Relaxed structures from a DFT study of gaseous LaCl2(OEt); name: dichloro(ethoxo)lanthanum

They can include metastable forms and fragments. An ion may have rearranged or come apart. Learned potentials proposed many of the starting structures.

The neutral form of LaCl2(OEt) (2 C, 2 Cl, 5 H, 1 La and 1 O atoms, singlet), relaxed in ωB97X-D3(BJ):
11
pbc="F F F"
La -2.209 -1.115 -0.733
Cl -1.738 -2.238 -3.057
Cl -4.286 0.453 -0.391
C 1.389 0.902 0.1
C 0.726 -0.153 0.971
O -0.472 -0.607 0.394
H 1.614 0.493 -0.889
H 0.729 1.765 -0.022
H 2.324 1.245 0.551
H 1.406 -1.004 1.108
H 0.516 0.261 1.966

The cation of LaCl2(OEt) (2 C, 2 Cl, 5 H, 1 La and 1 O atoms, charge +1, doublet), relaxed in ωB97X-D3(BJ):
11
pbc="F F F"
La -2.297 -1.277 -0.641
Cl -0.87 -1.596 -2.698
Cl -3.081 1.113 -0.425
C 0.889 0.769 -0.106
C 0.697 -0.257 0.981
O -0.405 -1.044 0.897
H 0.975 0.285 -1.081
H 0.049 1.469 -0.126
H 1.802 1.338 0.076
H 1.555 -0.961 1.107
H 0.686 0.163 2.016

The anion of LaCl2(OEt) (2 C, 2 Cl, 5 H, 1 La and 1 O atoms, charge -1, doublet), relaxed in ωB97X-D3(BJ):
11
pbc="F F F"
La -2.217 -1.322 -0.622
Cl -1.477 -1.614 -3.191
Cl -4.338 0.295 -0.26
C 1.409 0.73 -0.015
C 0.645 -0.047 1.053
O -0.509 -0.621 0.542
H 1.674 0.069 -0.844
H 0.786 1.536 -0.412
H 2.327 1.167 0.394
H 1.303 -0.826 1.47
H 0.398 0.632 1.885

The neutral form of LaCl(OEt) (2 C, 1 Cl, 5 H, 1 La and 1 O atoms, doublet), relaxed in ωB97X-D3(BJ):
10
pbc="F F F"
La -2.887 0.308 -0.512
Cl -3.296 -2.216 -0.075
C 1.059 -0.407 0.394
C 0.556 0.881 -0.238
O -0.842 0.861 -0.401
H 0.799 -1.266 -0.23
H 2.146 -0.38 0.512
H 0.608 -0.551 1.379
H 1.027 1.029 -1.218
H 0.829 1.74 0.388

The cation of LaCl(OEt) (2 C, 1 Cl, 5 H, 1 La and 1 O atoms, charge +1, singlet), relaxed in ωB97X-D3(BJ):
10
pbc="F F F"
La -1.837 -2.296 0.095
Cl -0.013 -3.543 1.303
C 1.004 0.643 -0.192
C -0.49 0.89 -0.159
O -1.211 -0.355 -0.134
H 1.537 1.596 -0.196
H 1.289 0.093 -1.093
H 1.325 0.076 0.685
H -0.78 1.453 0.731
H -0.825 1.443 -1.04

The anion of LaCl(OEt) (2 C, 1 Cl, 5 H, 1 La and 1 O atoms, charge -1, singlet), relaxed in ωB97X-D3(BJ):
10
pbc="F F F"
La -2.909 0.279 -0.596
Cl -3.483 -2.238 0.047
C 1.101 -0.4 0.374
C 0.555 0.891 -0.228
O -0.818 0.824 -0.433
H 0.89 -1.243 -0.29
H 2.184 -0.337 0.529
H 0.62 -0.601 1.335
H 1.068 1.093 -1.181
H 0.793 1.732 0.443
